Calculated properties

Formula; Space group; System; Theory; Work function [eV]
Zr3Nb8C7; P-3m1; (10-16) surface; r2SCAN meta-GGA; 4.07
NaGa3Ge; P4/mmm; (102) surface; r2SCAN meta-GGA; 3.78
Fe2GeAs(11-1); P21/c, monoclinic; -; r2SCAN meta-GGA; 4.83
YZrNi2; Amm2; (110) surface, no spin; DFT (PBEsol); 3.08
Hf2NbC3; P63mc; (10-10) surface; r2SCAN meta-GGA; 3.41
RbPa2P3 (rubidium protactinium phosphide); P-3m1, trigonal; (0001) face; r2SCAN meta-GGA; 1.54
Ba2Th2ScSb3S2(001); I4/mmm, tetragonal; -; r²SCAN+rVV10; 1.56
Ir2Si (iridium silicide); P2/m, monoclinic; (111) face; r2SCAN meta-GGA; 5.15
Tl2NbSe2 (thallium niobium selenide); R3m, rhombohedral; (0001) face; r²SCAN+rVV10; 3.54
Ti2TcFe intermetallic; P4/mmm, tetragonal; (113) face; r2SCAN meta-GGA; 3.71
SrAlSi (strontium aluminum silicide); P-6m2, hexagonal; (11-22) face; r2SCAN meta-GGA; 3.51
Pd5AgAu3In intermetallic; P4/nmm, tetragonal; (100) face; r2SCAN meta-GGA; 4.91
NbGaSi (niobium gallium silicide); Cmcm, orthorhombic; (131) face; r2SCAN meta-GGA; 4.35
La2Ir2O7; Cmc21; (100) surface; r2SCAN meta-GGA; 4.11
Pt5Ga3 intermetallic; Pbam, orthorhombic; (201) face; r2SCAN meta-GGA; 5.07
Ta6C5; C2/m; (131) surface; r2SCAN meta-GGA; 3.58
Ti2Si (titanium silicide); Immm, orthorhombic; (101) face; r2SCAN meta-GGA; 4.36
CoAl3; P63/mmc; (11-20) surface, no spin; r2SCAN meta-GGA; 4.56
SmTc2Si2 (samarium technetium silicide); I4/mmm, tetragonal; (001) face, different surface termination; r2SCAN meta-GGA; 2.49
LiTa3Ru4 intermetallic; I4/mmm, tetragonal; (112) face; r2SCAN meta-GGA; 3.98
ZrTa5C5 (zirconium tantalum carbide); C2/m, monoclinic; (010) face; r2SCAN meta-GGA; 3.53
YTaC2 (yttrium tantalum carbide); Pnma, orthorhombic; (201) face; r2SCAN meta-GGA; 3.24
NbGe2; P6222; (10-11) surface; r²SCAN+rVV10; 4.61
LiTa4Os5; C2/m; (20-1) surface; r2SCAN meta-GGA; 3.95